{"formula": "cubic PmPd4Hg", "sg": "F-43m", "xc": "r2SCAN, at 300 K with vibrations", "volume at 300 K with vibrations by r2SCAN [Å³ per atom]": 18.44}